Computed values

[r2SCAN meta-GGA] amorphous In-Ga-Zn oxide (In:Ga:Zn = 4:2:3), O atom (bonded to 1 In, 2 Ga and 1 Zn; 3.24 Å from the defect) at an O vacancy holding one H (charge +1; as H on metal; the missing O was bonded to 3 In; nearest metals In at 2.0 Å, In at 2.2 Å, In at 2.2 Å, Ga at 3.0 Å and Zn at 3.1 Å) (remark: such values missed their lab check; a learned potential made the glass): quadrupole coupling C_Q of ¹⁷O = -1.67 MHz, field-gradient asymmetry η = 0.81
[HSE06 on r²SCAN geometries] a-InGaZnO₄ (low density, 5.24 g/cc), O atom (bonded to 1 In, 1 Ga and 2 Zn; 2.67 Å from the defect) at interstitial H (charge +1; as a hydroxyl; nearest metals Ga at 2.4 Å, Zn at 2.4 Å, In at 3.1 Å, Ga at 3.3 Å and Ga at 3.3 Å) (remark: such values missed their lab check; a learned potential made the glass): quadrupole coupling C_Q of ¹⁷O = 3.03 MHz
[HSE06 on r²SCAN geometries] amorphous In-Ga-Zn-O (In:Ga:Zn = 5:1:3), O atom (bonded to 3 In and 1 Zn; 3.83 Å from the defect) at an O vacancy (charge +2; the missing O was bonded to 2 In and 1 Zn; nearest metals Zn at 2.0 Å, In at 2.4 Å, In at 2.5 Å, In at 3.4 Å and In at 3.5 Å) (remark: such values missed their lab check; a learned potential made the glass): quadrupole coupling C_Q of ¹⁷O = -1.68 MHz
[r2SCAN meta-GGA] amorphous In-Ga-Zn-O (In:Ga:Zn = 1:3:2), O atom (bonded to 1 In, 1 Ga and 1 Zn; 2.94 Å from the defect) at an O vacancy (charge 0; the missing O was bonded to 2 In, 1 Ga and 1 Zn; nearest metals In at 1.4 Å, Ga at 1.6 Å, In at 2.5 Å, Zn at 2.6 Å and Ga at 3.7 Å) (remark: such values missed their lab check; a learned potential made the glass): quadrupole coupling C_Q of ¹⁷O = 4.97 MHz, field-gradient asymmetry η = 0.26
[r²SCAN with semicore states] amorphous In-Ga oxide (In:Ga = 1:1), O atom (bonded to 1 In and 2 Ga at 1.87 to 2.02 Å), defect-free, quenched sample 3 (remark: such values missed their lab check; a learned potential made the glass): quadrupole coupling C_Q of ¹⁷O = 5.10 MHz
[r2SCAN meta-GGA] amorphous In-Ga-Zn-O (In:Ga:Zn = 2:1:1), O atom (bonded to 2 In, 1 Ga and 1 Zn; 2.76 Å from the defect) at interstitial H (charge -1; as a hydroxyl; nearest metals In at 2.5 Å, Zn at 2.5 Å, In at 2.6 Å, In at 2.6 Å and Zn at 2.7 Å) (remark: such values missed their lab check; a learned potential made the glass; metals trap two of the electrons, and in HSE06 such forms are almost never as stable as charge +1): quadrupole coupling C_Q of ¹⁷O = 4.25 MHz, field-gradient asymmetry η = 0.66
[HSE06 on r²SCAN geometries] amorphous In-Ga oxide (In:Ga = 1:2), O atom (neighbours Ga at 1.87 Å (which has 3 O), Ga at 1.95 Å (5 O), In at 2.12 Å (5 O); 2.69 Å from the defect) at interstitial H (charge -1; as H on metal; nearest metals Ga at 1.5 Å, In at 3.0 Å, In at 3.0 Å, Ga at 3.1 Å and Ga at 3.2 Å) (remark: such values missed their lab check; a learned potential made the glass; usually not the lowest form at this charge): quadrupole coupling C_Q of ¹⁷O = -3.56 MHz, field-gradient asymmetry η = 0.84
[HSE06 on r²SCAN geometries] amorphous In-Ga-Zn-O (In:Ga:Zn = 3:1:1), O atom (bonded to 3 In at 2.09 to 2.17 Å), quenched structure 1, no defects (remark: such values missed their lab check; a learned potential made the glass): quadrupole coupling C_Q of ¹⁷O = 4.54 MHz